With HSE06, we obtain for Ba3V2O8 (barium orthovanadate) in R-3m (+0.5% uniaxial strain along [1-100]) a threshold energy for strong absorption (10 per micrometer) of 5.517 eV, a reflectance (589 nm) of 10.97 %, a real refractive index (589 nm) of 1.990, a k (589 nm) of 0.000, a real refractive index (193 nm) of 2.103 and a k (193 nm) of 0.499.
With RPA@r2SCAN, we obtain for Ca2OF2 in P-3m1 a formation enthalpy of -3.74 eV/atom.
Calculations on Pd2Si3 in P63/mmc (on the lattice of Pd2Ge3) with HSE06 yield a D(E) averaged from about 0.2 eV below to about 0.2 eV above EF of 0.253 states/eV per atom.
Calculations on NbTiSb in P4/nmm with RPA@r2SCAN yield an energy per atom referenced to the I4mm structure of 18.56 meV/atom.